Calculated properties

* MgY3Ir2RhZn2(010) surface (space group Amm2), 12.3-Å-thick slab: HSE06 vacuum work function 2.93 eV
* W-Ni-Pt-Cu compound WNi5PtCu5 (space group Cm): EAM (force field) (remark: doubtful: it relaxed to a cell whose proportions differ from the given one's by over 8%) V/N 11.7 Å^3/atom
* HfZrGe2As2 (space group P4mm), neutral Hf-on-Zr antisite, 24-atom cell, from the pure elements: SevenNet-l3i5 (machine-learned potential) energy of formation 0.21 eV
* Ag-Cu compound Ag4Cu (space group I4/m), (110) surface plane, 13.4-Å-thick slab: HSE06 calculated bandgap energy 0.00 eV